First-principles data

Q: What does r2SCAN give for Ba₂AuIn (P4/mmm)?
A: The free-carrier plasma frequency is 3.79 eV, the square root of the mean-square Fermi velocity is 6.03 ×10⁵ m/s, the electrical resistivity times electron MFP is 22.1 ×10⁻¹⁶ Ω m², the minimum plasma energy ħω_p is 3.69 eV, the Drude plasma energy (maximum over directions) is 3.99 eV and the product of resistivity and electron mean free path along the most favourable axis is 19.6 ×10⁻¹⁶ Ω m².

Q: What does r2SCAN give for Ca₃Ni₄Al₂ (C2/m)?
A: The N(EF) is 0.57 per eV per atom.

Q: What does r2SCAN shifted to the HSE06 gap give for Tb₂Cu(SO₄)₂(TeO₃)₂ (P-1) (remark: 4f levels left out)?
A: The threshold energy for direct absorption of 1 per micrometer is 4.68 eV, the calculated onset–gap separation (E_onset − E_gap) is 0.33 eV, the threshold energy for direct absorption of 10 per micrometer is 6.53 eV, the 589 nm absorption coefficient due to k-conserving transitions is 0.00 per μm and the photovoltaic efficiency limit of a 0.5 μm film from direct optical transitions is 0.0 %.

Q: What does r2SCAN+rVV10 give for C₁₄H₁₆Ag₂F₆N₆O₈S₂ (C2/m)?
A: The ρ is 2.26 g cm⁻³.